Computed values

| Compound | Symmetry | Functional | Remark | Alloy formation enthalpy from the Cm parent compounds AgGeSiP₃ and AgGeSiAs₃ [meV/atom] |
|---|---|---|---|---|
| triclinic Ag₂Ge₂Si₂As₅P | P1, no. 1 | optB86b-vdW | doubtful: it includes the strain energy of another functional's geometry | 5.633 |